Calculated properties

Crystal & Case & Method & Remark & Result \\
\hline
OH-terminated amorphous HfO₂ (6.7 OH nm⁻²) & reaction [C6H6N]* + Hf(MeCp)2Me2 → Me* + [C6H6N]Hf(MeCp)2Me (Hf(MeCp)2Me2 = dimethylbis(methylcyclopentadienyl)hafnium) at a full inhibitor layer of aniline (bound by aniline + OH* → C6H6N* + H2O; 4.2 per nm²), less one molecule per cell,, supercell area 1.19 nm², p_gas = 10 Pa & transition-state theory on ωB97M-V//r2SCAN+rVV10 & not checked against measurements; one patch of a glass that a learned potential made; with estimated vibrations & E_A (Arrhenius) for volatile product desorption at 250 °C 1.28 eV; log10 of the rate coefficient for desorption of the gaseous product in s⁻¹ at 250 °C 7.5 \\
OH-terminated amorphous TiO₂ (4.1 OH nm⁻²) & reaction [C5H13O2Si]* + Ru(tmm)(CO)3 → [C5H13O2Si]Ru(tmm)(CO)2* + CO (Ru(tmm)(CO)3 = tricarbonyl(trimethylenemethane)ruthenium) at a full inhibitor layer of trimethoxy(propyl)silane (bound by Si(nPr)(OMe)3 + H* → SiC5H13O2* + CH4O; 2.0 per nm²), supercell area 1.46 nm², p_gas = 10 Pa & transition-state theory on optB88-vdW//r2SCAN+rVV10 & not checked against measurements; one patch of a glass that a learned potential made; with estimated vibrations & E_A (Arrhenius) for volatile product desorption at 250 °C 0.25 eV; log10 of the rate coefficient for desorption of the gaseous product in s⁻¹ at 250 °C 11.9 \\
OH-terminated amorphous SiO₂ (4.1 OH nm⁻²) & reaction O-H* + Ir(acac)3 → O-Ir(acac)2* + Hacac (Ir(acac)3 = tris(acetylacetonato)iridium) at a full inhibitor layer of (dimethylamino)trimethylsilane (bound by SiMe3(NMe2) + H* → SiC3H9* + C2H7N; 2.8 per nm²), less one molecule per cell,, supercell area 1.45 nm², p_gas = 10 Pa & transition-state theory on rev-vdW-DF2//r2SCAN+rVV10 & not checked against measurements; one patch of a glass that a learned potential made; the slab has a lower form; with estimated vibrations & E_A (Arrhenius) for volatile product desorption at 250 °C 0.65 eV; log10 of the rate coefficient for desorption of the gaseous product in s⁻¹ at 250 °C 11.5 \\
wurtzite CoO(0001) with 5.7 bridging OH per nm² (a model of cobalt's native oxide) & reaction OH* + BuSH → SBu* + H2O (BuSH = butanethiol), 1.40 nm² cell, gas at 10 Pa & transition-state theory on optB88-vdW//r2SCAN+rVV10 & not checked against measurements; this method nearly closes the oxide's gap & E_A (Arrhenius) for volatile product desorption at 250 °C 0.58 eV; log10 of the rate coefficient for desorption of the gaseous product in s⁻¹ at 250 °C 10.5 \\
a-Al₂O₃ surface covered with fluorine at 7.2 atoms/nm² & reaction F* + HfCl4 → Cl* + HfFCl3, supercell area 1.11 nm², p_gas = 10 Pa & transition-state theory on rev-vdW-DF2//r2SCAN+rVV10 & not checked against measurements; one patch of a glass that a learned potential made; other bonds change too; the slab has a lower form; with estimated vibrations & E_A (Arrhenius) for volatile product desorption at 250 °C 1.21 eV; log10 of the rate coefficient for desorption of the gaseous product in s⁻¹ at 250 °C 6.7 \\
Mo(110) (clean surface) & reaction C5H7O2* + H2O → Hacac + OH* at a full inhibitor layer of acetylacetone (enol) (bound by Hacac → C5H7O2* + ½ H2; 3.3 per nm²), supercell area 1.54 nm², p_gas = 10 Pa & transition-state theory on r2SCAN+rVV10 & this method missed its lab check on layers' densities and losses; the reference surface relaxed to a lower form; with estimated vibrations & E_A (Arrhenius) for volatile product desorption at 250 °C 1.72 eV; log10 A (s⁻¹) for desorption of the gaseous product at 250 °C 20.8; log10 of the rate coefficient for desorption of the gaseous product in s⁻¹ at 250 °C 4.2 \\
amorphous Si3N4 with 4.3 NH2 and 4.3 NH per nm² & reaction N-H* + SiH2I2 → N-SiH2I* + HI, 1.16 nm² cell, gas at 10 Pa & transition-state theory on rev-vdW-DF2//r2SCAN+rVV10 & not checked against measurements; its edge-sharing tetrahedra may be unusually reactive; one patch of a glass that a learned potential made; the adsorbed by-product has given its proton to another atom; the slab has a lower form & E_A (Arrhenius) for volatile product desorption at 250 °C 0.95 eV; log10 of the rate coefficient for desorption of the gaseous product in s⁻¹ at 250 °C 7.0 \\
OH-covered Cu₂O(100) (5.6 bridging OH per nm²), a model for native Cu oxide & reaction O-H* + AlMe2(OiPr) → O-AlMe2* + iPrOH (AlMe2(OiPr) = isopropoxodimethylaluminium), supercell area 1.43 nm², p_gas = 10 Pa & transition-state theory on r2SCAN+rVV10 & not checked against measurements & E_A (Arrhenius) for volatile product desorption at 250 °C 1.14 eV; log10 A (s⁻¹) for desorption of the gaseous product at 250 °C 17.4; log10 of the rate coefficient for desorption of the gaseous product in s⁻¹ at 250 °C 6.4 \\
OH-terminated amorphous Ta₂O₅ (4.7 OH nm⁻²) & reaction Ru(tmm)(CO)3 → Ru(tmm)(CO)2* + CO (Ru(tmm)(CO)3 = tricarbonyl(trimethylenemethane)ruthenium) at a full inhibitor layer of trimethoxy(propyl)silane (bound by Si(nPr)(OMe)3 + H* → SiC5H13O2* + CH4O; 1.6 per nm²), supercell area 1.27 nm², p_gas = 10 Pa & transition-state theory on rev-vdW-DF2//r2SCAN+rVV10 & not checked against measurements; one patch of a glass that a learned potential made; the slab has a lower form; with estimated vibrations & E_A (Arrhenius) for volatile product desorption at 250 °C 0.21 eV; log10 of the rate coefficient for desorption of the gaseous product in s⁻¹ at 250 °C 12.3 \\
monoclinic ZrO₂(1̄11), hydroxylated (4.5 bridging OH per nm²) & reaction O-H* + HfCp(NMe2)3 → O-Hf(C5H5)(NMe2)2* + HNMe2 (HfCp(NMe2)3 = (cyclopentadienyl)tris(dimethylamido)hafnium), supercell area 1.33 nm², p_gas = 10 Pa & transition-state theory on ωB97M-V//r2SCAN+rVV10 & not checked against measurements; a lower, reacted state exists & E_A (Arrhenius) for volatile product desorption at 250 °C 1.36 eV; log10 of the rate coefficient for desorption of the gaseous product in s⁻¹ at 250 °C 4.7 \\
AlN(0001), with NH2 on three in four of the top Al atoms and NH3 on the rest & reaction N-H* + SiMe2(NMe2)2 → N-SiMe2(NMe2)* + HNMe2 (SiMe2(NMe2)2 = bis(dimethylamino)dimethylsilane), 1.00 nm² cell, gas at 10 Pa & transition-state theory on rev-vdW-DF2//r2SCAN+rVV10 & not checked against measurements; includes a surface proton's move; the polar slab has an unscreened field & E_A (Arrhenius) for volatile product desorption at 250 °C 0.36 eV; log10 of the rate coefficient for desorption of the gaseous product in s⁻¹ at 250 °C 12.4 \\
amorphous WO₃ with 4.1 OH/nm² (model of the native oxide on W) & reaction C4H9S* + H2O → BuSH + OH* at a full inhibitor layer of butanethiol (bound by BuSH + OH* → C4H9S* + H2O; 4.1 per nm²), supercell area 1.46 nm², p_gas = 10 Pa & transition-state theory on rev-vdW-DF2//r2SCAN+rVV10 & r2SCAN+rVV10 missed its lab check on layers' densities and losses; one patch of a glass that a learned potential made; with estimated vibrations & E_A (Arrhenius) for volatile product desorption at 250 °C 0.48 eV; log10 of the rate coefficient for desorption of the gaseous product in s⁻¹ at 250 °C 11.8 \\
pristine (100) surface of TiN & reaction [C2H5O]* + Mo(PhEt)2 → [C2H5O]Mo(PhEt)* + PhEt (Mo(PhEt)2 = bis(ethylbenzene)molybdenum) at a full inhibitor layer of ethanol (bound by EtOH → C2H5O* + ½ H2; 6.7 per nm²), less one molecule per cell,, supercell area 1.78 nm², p_gas = 10 Pa & transition-state theory on r2SCAN+rVV10 & not checked against measurements; the separated products may be too high; with estimated vibrations & E_A (Arrhenius) for volatile product desorption at 250 °C 0.46 eV; log10 A (s⁻¹) for desorption of the gaseous product at 250 °C 16.2; log10 of the rate coefficient for desorption of the gaseous product in s⁻¹ at 250 °C 11.8 \\
disordered RuO₂/Ru(0001) with 3.8 OH nm⁻², a stand-in for ruthenium's native oxide & reaction OH* + AcOH → OAc* + H2O (AcOH = acetic acid), supercell area 1.57 nm², p_gas = 10 Pa & transition-state theory on r2SCAN+rVV10 & not checked against measurements; an upper limit; one patch of a glass that a learned potential made; the path is probably at a poor site & E_A (Arrhenius) for volatile product desorption at 250 °C 0.78 eV; log10 A (s⁻¹) for desorption of the gaseous product at 250 °C 16.5; log10 of the rate coefficient for desorption of the gaseous product in s⁻¹ at 250 °C 9.0 \\